Pt (platinum)
functional: EAM (force field)
polycrystalline longitudinal sound velocity: 3.776 km s⁻¹
transverse acoustic velocity v_T in polycrystalline form: 1.444 km s⁻¹
θ_D from elastic constants: 194.7 K
experiment: longitudinal speed of sound 4080 m/s, or 4.08 km/s (fcc, 293 K), transverse speed of sound 1.73 km/s (293 K), Debye temperature 230 K (fcc)

AlInS3 in R3c, rhombohedral, point defect Sn_{In}, 1 in 6
functional: PBEsol
remark: doubtful: it includes the strain energy of another functional's geometry
substitution energy: 0.92 eV

Si5CGe4(11-20) slab in R3m, rhombohedral, 3.8 Å film
functional: r²SCAN
remark: doubtful: it includes the strain energy of another functional's geometry
E_surf: 0.76 J/m^2

SnGeSeTe(11-20) slab in R3m, rhombohedral, 4.2 Å film
functional: LDA
E_vac − E_CBM: 4.02 eV

Hf3CN2(110) slab in I4/mmm, tetragonal, 6.9 Å film
functional: PBE
mean NN distance: 2.225 Å
slab thickness between the outermost nuclei: 4.770 Å
minimum atomic pair distance r_min: 2.154 Å

MoWGe2Si2 in Cmmm, orthorhombic
functional: PBE
cell volume per atom: 14.5 Å³ per atom

InGa3P3As in Amm2
functional: PBE
cell volume per atom: 22.9 Å³ per atom

Mg2SSe in C2/m, Br substituting for S, under -2.4% of biaxial strain in the (11-20) plane ({110} on the underlying cubic axes), 1 in 9
functional: PBEsol
a-axis length: 6.354 Å
unit-cell parameter b: 3.871 Å
length of lattice vector c: 6.357 Å
average of the 6 shortest interatomic distances from the doping site: 2.788 Å
atomic volume change ΔΩ/Ω_0: 1.543 %